DFT results

[DFT-LDA] Zr3Ga3Al (C2/m), (100) surface, 9.7 Å film: work function φ = 3.64 eV
[DFT-LDA] TiCr3Te8 (titanium chromium telluride) (R-3m, #166), sheet, 2 layers: work function φ = 5.32 eV
[vdW-DF3-opt1] Ti2RhSi2 (P4/mbm), (100) surface, 12.2 Å film: work function φ = 4.30 eV
[vdW-DF3-opt2] Sr2Cu intermetallic (C2/m, #12), (010) slab, 8.6 Å film: work function φ = 2.93 eV
[BLYP] SrPd2Si2 (strontium palladium silicide) (I4/mmm, #139), (100) slab, 10.7 Å film: work function φ = 3.43 eV
[r²SCAN] Ta4Mo intermetallic, (001) film, about 8 Å thick ({100} on the underlying cubic axes), with Nb for the outermost Ta: work function φ = 3.91 eV
[r²SCAN] YSc2CuAl3Ge2 (Amm2), (010) surface, 17.7 Å film: work function φ = 3.39 eV
[r²SCAN] HfTiMo2N4 (C2/m), (010) surface, 4.3 Å film: work function φ = 3.39 eV
[HSE] Sr2Pt3Zn6 intermetallic (P-62m, #189), (10-10) slab, 20.0 Å film: work function φ = 3.24 eV
[GGA-PBEsol] Hf4Sb2AsP(11-20) surface (P-3m1, #164), 7.6 Å film: work function φ = 4.16 eV
[HSE] TiNbCN(110) surface (I4_1md, #109), 7.7 Å film: work function φ = 3.44 eV
[HISS+SOC] HfRuPtSi2 (I-4m2), (100) surface, 5.9 Å film: work function φ = 4.77 eV
[OFR2] TaPt4 intermetallic (I4/m, #87), (101) slab, 13.3 Å film: work function φ = 5.04 eV
[r²SCAN] Sc6MnGa5 (Immm), (001) surface, 20.8 Å film: work function φ = 3.98 eV
[r²SCAN] Ag3Sn intermetallic (P6_3/mmc, #194), (0001) slab, 7.1 Å film (remark: doubtful: the k-mesh, or the interpolation on it, may be too coarse): work function φ = 4.47 eV
[GGA-PBEsol] VCo8 intermetallic (I4/mmm, #139), (110) slab, 15.7 Å film (remark: doubtful): work function φ = 4.73 eV